Calculated properties

According to DFT-HSE06, a (01-12)-oriented surface of MnGeB2O6 [R-3] (top layer B, then O, from the bulk band edges) has a conduction band minimum below the vacuum level of 2.75 eV.